Computed values

Crystal & Space group & Method & Electron band mass [m0] \\
\hline
HgZn3TeSe3 & Pm & r2SCAN & 0.09 \\
PbIrNb & F$\bar{4}$3m, cubic & AK13 & 0.25 \\